At the r²SCAN level, Sn2AsS in R-3m shows a V/N of 23.9 Å3/atom.

At the HSE level, BaNiSn3 in I4mm, #107 (biaxially strained by -2% in the (001) plane) shows a V/N of 24.7 Å3/atom.

According to r²SCAN, ScGaCO in R-3m, #166 has a V/N of 12.0 Å3/atom.

At the GGA-PBEsol level, ScAlN2 in P3m1 (-2.25% uniaxial strain along [11-20]) shows a V/N of 12.2 Å3/atom.